YIrAl (space group Pnma) | r2SCAN | yttrium 4d density of states at the Fermi energy per eV per yttrium atom: 0.62 | iridium 5d density of states at the Fermi energy per eV per iridium atom: 0.36 | aluminum 3p density of states at the Fermi energy per eV per aluminum atom: 0.47